Calculated properties

Crystal	Symmetry	Method	Mean interatomic distance between tellurium and its 4 nearest neighbouring atoms [Å]
PdPt3Te7Se	P1	r2SCAN meta-GGA	2.812